| crystal | space group | case | functional | remark | result |
|---|---|---|---|---|---|
| La₂CN₃Cl | Cmmm | tellurium-for-chlorine substitution, 1 in 4 | LDA | doubtful | net spin magnetic moment per cell 0.071 μB; maximum spin magnetic moment on a single atom 0.017 μB |
| Ti₅TaC₄Si₂ | P-3m1 | neutral missing titanium atom (site 3 of 3), 48-atom cell | r2SCAN | - | N(E) within ~0.4 eV of E_F 0.333 states/eV per atom |
| Zr4Nb2C3N3 | C2/m | W substituting for Zr, 1 in 12 | PBEsol | - | N(E) within ~0.4 eV of E_F 0.293 states/eV per atom |
| Pd₄Ca₂PAs₃ | P-4m2 | neutral interstitial calcium, 40-atom cell | PBEsol | - | N(E) within ~0.4 eV of E_F 0.365 states/eV per atom |
| TiCu3Ag5 | Imm2 | - | r2SCAN | - | magnetic moment per atom 0.19 μ_B/atom |
| PbRu2ZrO6 | R3 | Ga substituting for Pb, 1 in 4 | PBEsol | - | substitutional energy -0.90 eV |
| Lu₂Si₂O₇ | C2/m | molybdenum-for-silicon substitution, 1 in 6 | r2SCAN | - | net spin magnetic moment per cell 2 μB; maximum spin magnetic moment on a single atom 1.081 μB |
| Mo₂WZrS₈ | P3m1 | neutral missing sulfur atom (site 8 of 8), 36-atom cell, from the pure elements | optB88-vdW | doubtful: it includes the strain energy of another functional's geometry | energy of formation 2.58 eV |